First-principles data

corundum-type In<sub>2</sub>O<sub>3</sub> by DFT-r2SCAN → phonon cutoff frequency 611 cm^-1, first moment of the normalized phonon density of states 325 cm^-1, Debye temp. (from avg. phonon frequency) 623 K, largest gap in the phonon spectrum 0 cm^-1, zero-point vibrational energy 60.4 meV/atom, gravimetric heat capacity at constant volume (298 K) 0.358 kJ/(kg K)
trigonal Ba<sub>3</sub>Nb<sub>2</sub>O<sub>9</sub>Zn in P-3m1, at 300 K by DFT-r2SCAN → frequency ω at which the normalized cumulative κ<sub>L</sub> of 100 nm grains reaches 50% 95 cm^-1, frequency ω at which the normalized cumulative κ<sub>L</sub> of 100 nm grains reaches 90% 326 cm^-1